Task: estimate the r²SCAN result for an additional O atom in a-TiSi (in one cell, at the highest saddle of the easiest endless path, with nearby atoms Si 1.71, Ti 1.95, Ti 2.25, Ti 2.26, Ti 2.47 Å away) (remark: a learned potential made the glass).
Answer: Bader charge of O -1.55 e, rough partial volume of O 9.4 Å³ and largest displacement of a host atom (one of Si) 0.52 Å

Q: What does LAK on r2SCAN geometries give for an In atom (bonded to 6 O; 3.80 Å from the defect) at an O vacancy (charge +2; the missing O was bonded to 4 In; nearest metals In at 2.0 Å, In at 2.1 Å, In at 2.3 Å, In at 2.6 Å and In at 3.4 Å) in amorphous In-Zn mixed oxide with a molar In-to-Zn ratio of 2:1 (remark: such values missed their lab check, which had only other elements; a learned potential made the glass)?
A: The quadrupole coupling C_Q of ¹¹⁵In is -242 MHz.